Simulation summary

| Crystal | System | Method | Remark | Result |
|---|---|---|---|---|
| adsorbed N atom on Si-precovered Mo(110), Si precoverage 16.9 × 10¹⁴ cm⁻² | 1.12 nm² cell | rev-vdW-DF2 | - | net Bader charge of the adsorbate -2.26 e; Δφ on adsorption 0.12 eV; highest-frequency harmonic mode of the adsorbate 634 cm^-1 |
| HfCp(NMe2)3 adsorbed on fluorinated monoclinic ZrO2(-111), with 18.0 F per nm² | coverage 0.75 per nm², intact | r²SCAN+rVV10 | the surface is metastable, as it has a lower form; a bond of the surface opens | net Bader charge of the adsorbate 0.34 e; shift in the local vacuum level above the surface upon adsorption -2.22 eV |